α-cristobalite SiO2(101) with 4.9 single silanols per nm², band of the bend of OH bonded to Si (mixed with the Si-O stretch of OH bonded to Si; motion of the slab's own bonds; the higher in wavenumber of 2 such; one mode per cell) at the reacting site after the step O-HfCl3* + iPrOH → O-HfCl2(OiPr)* + HCl (earlier: HfCl4 binds at O-H and loses Cl as HCl), 1.6 nm² cell by GGA-PBEsol (remark: such values missed their lab check in r2SCAN+rVV10; another conformer than in r2SCAN+rVV10; the product may have lower forms) => band position (harmonic approximation) 968 1/cm